Computed values

| Compound | Symmetry | Functional | Theoretical energy gap [eV] |
|---|---|---|---|
| wolframite-type InVO₄ | P2/c, no. 13 | r²SCAN | 1.99 |